We ran r2SCAN+rVV10 on Y₂NiZn (Fm-3m) and found that its density of states within about 0.2 eV of the Fermi energy is 0.577 states/eV per atom and its ⟨v_F⟩ is 4.542 10⁵ m/s.